DFT results

transition-state theory on rev-vdW-DF2//r2SCAN+rVV10 predicts that the reaction [C6H5N]H* + Hf(NMe2)4 → [C6H5N]Hf(NMe2)3* + HNMe2 (Hf(NMe2)4 = tetrakis(dimethylamido)hafnium) at a full inhibitor layer of aniline (bound by aniline → C6H6N* + H*; 1.7 per nm²), less one molecule per cell, on clean, unfunctionalized surface of amorphous HfO2 (A = 1.19 nm², P = 10 Pa) (remark: not checked against measurements; one patch of a glass that a learned potential made; the reference layer relaxed to a lower form; with estimated vibrations) has a log10(k/s⁻¹) from the adsorbed state at 250 °C of 2.0.

transition-state theory on optB88-vdW//r2SCAN+rVV10 predicts that the reaction MoH(C5H5)2* + H2 → MoH2(C5H5)* + CpH on TiN(111), with a full layer of O in the places of the next N, and H on one O in three, carrying the product of O-H* + MoCp2H2 → O-MoH(C5H5)2* + H2 (A = 0.93 nm², P = 10 Pa) (remark: not checked against measurements; from a constrained structure, not a true saddle; the precursor's own reaction is doubtful; the reference surface relaxed to a lower form; with estimated vibrations) has a log10(k/s⁻¹) from the adsorbed state at 250 °C of -1.5.